First-principles data

PBEsol+DMFT predicts that TaMo2N in Cmmm has a largest lasting moment of a d shell in the paramagnet of 0.086 μB, a largest instantaneous moment of a d shell of 1.749 μB and a mass enhancement of the quasiparticles of 1.085.

DFT-LDA predicts that HgPbSe2 in P-4m2 has a computed band gap of 0.00 eV.

PET-OMat-S (machine-learned potential) predicts that HgPbTeSe in Pmm2, No. 25 has an energy of mixing from HgPbSe2 and HgPbTe2 in the P-4m2 structure of -1.595 meV/atom.

r2SCANh gives wurtzite-derived Mg2SbN3 in Cmc21, No. 36 (-2.4% strain along the [001] axis, no transverse cell relaxation) a computed band gap of 2.69 eV.